Computed values

1. a-InGaZnO (In:Ga:Zn = 1:3:2), O atom (bonded to 1 In, 1 Ga and 1 Zn; 2.68 Å from the defect) at interstitial H (charge +1; as a hydroxyl; nearest metals Ga at 2.5 Å, Ga at 2.6 Å, In at 2.9 Å, In at 3.3 Å and Zn at 3.5 Å): HSE06 on r²SCAN geometries (remark: such values missed their lab check; a learned potential made the glass) quadrupole coupling C_Q of ¹⁷O 5.46 MHz
2. a-InGaZnO (In:Ga:Zn = 5:1:3), O atom (bonded to 1 In, 1 Ga and 1 Zn at 1.83 to 2.12 Å), defect-free, quenched sample 2: r²SCAN with semicore states (remark: such values missed their lab check; a learned potential made the glass) quadrupole coupling C_Q of ¹⁷O 4.54 MHz